We ran r²SCAN0 on marcasite-type ruthenium diphosphide and found that its theoretical band gap is 1.9 eV. When it is measured, the optical gap is 0.8 eV (298 K).